α-cristobalite SiO2(101) with 4.9 single silanols per nm², O atom (in C4H10AlO4; bonded to C and Al; accepting an H bond from O) of the adsorbed product of the step O-AlMe(OiPr)* + O3 → O-Al(OiPr)(OOOMe)* (earlier: AlMe2(OiPr) monomer binds at O-H and loses Me as CH4), coverage 0.61 per nm²
functional: PBEsol ΔSCF on r2SCAN+rVV10 geometries
remark: its lab check passed, but had no case like this; the product may have lower forms
core-level O 1s binding energy (from the vacuum level of the adsorbate-free surface, calibrated to one measured line): 537.21 eV
core-level O 1s binding-energy shift (relative to the substrate's own line): -0.73 eV